| compound | space group | method | result |
|---|---|---|---|
| FeTeBr₇ | P1, no. 1 | hybrid DFT (HSE06) | computed electronic band gap 2.7 eV |
| Y-Ni-Ga compound YNi₃Ga₂ | P6/mmm, no. 191 | DFT (r2SCAN) | spectral width of the indefinite-permittivity range 0.00 eV; mean interband ε″ (800–2500 nm) 39 |
| Y₂Te₂S | Ibam, no. 72 | r2SCAN+rVV10 | Bader partial charge averaged over Y sites 1.92 e; Bader partial charge averaged over Te sites -1.26 e; Bader partial charge averaged over S sites -1.34 e |
| lithium copper sulfide Li₂Cu₄S₃ | C2/m, no. 12 | DFT (r2SCAN) | formation enthalpy -0.6 eV atom⁻¹ |